DFT results

Crystal	System	Functional	Remark	A_iso(⁸⁹Y) [MHz]	⁸⁹Y dipolar hyperfine coupling constant T (A∥ = A_iso + 2T) [MHz]
cubic yttrium(III) oxide	defect pair of a N-for-O substitution and an O-site vacancy, charge +2, spin 1/2, about C1 symmetry, nucleus: Y with 4 O at 2.16 to 2.24 Å and 1 N at 2.21 Å, 2.21 Å from the atom with the most spin	r2SCAN on HSE06 geometries	the isotropic part lacks core polarization	-31.1	-8.62